Calculations on decomposition of chemisorbed OH into hydrogen and oxygen adatoms on Ir(211) pre-covered with 9.1 oxygen atoms per nm² (periodic surface cell of 1.09 square nanometres) with harmonic transition-state theory on RPBE//rev-vdW-DF2 (remark: the layer rearranges into a higher form than its reference, and a lower one may exist; the layer has a lower arrangement that the search missed; the search may have missed a lower arrangement of the layer) yield a log10 k_fwd (s⁻¹) at 200 °C of 0.0, a log10 k_fwd (s⁻¹) at 300 °C of 2.3 and a log10 k_fwd (s⁻¹) at 400 °C of 3.9.

Calculations on the formation of Rh(CH2CHCH)(CO)2* and H* from Rh(CH2CHCH2)(CO)2* on the Al/Rh-terminated RhAl(110) slab with C2H5 preadsorbed at a surface density of 4.0 nm⁻² (periodic surface cell of 1.01 square nanometres) with harmonic transition-state theory on RPBE//rev-vdW-DF2 (remark: the layer rearranges into a higher form than its reference, and a lower one may exist; the barrier may be too high, as the path starts above the reactants' lowest state; may be too fast, as any rise to the separated fragments isn't counted; the reactant is unbound in this method, so this means little) yield a log10 k_fwd (s⁻¹) at 200 °C of -4.9, a log10 k_fwd (s⁻¹) at 300 °C of -1.8 and a log10 k_fwd (s⁻¹) at 400 °C of 0.4.